1. YZrNi<sub>2</sub>Si<sub>2</sub> in P-6m2, hexagonal: r2SCAN phonon-limited resistivity at 300 K along the best direction in r2SCAN 23.88 μΩ cm, ratio of the highest to the lowest resistivity by direction in r2SCAN 2.94, phonon-limited resistivity at 77 K by Ziman's formula in r2SCAN 3.91 μΩ cm, rise of the phonon-limited resistivity with temperature at 300 K in r2SCAN 0.379 % per K, Drude lifetime of the electrons at 300 K in r2SCAN 14.1 fs, plasma energy in r2SCAN 3.36 eV